Computed values

Compound, Symmetry, Functional, Formation enthalpy [eV atom⁻¹]
Mg3Ga2O4, R-3m, r2SCAN meta-GGA, -2.19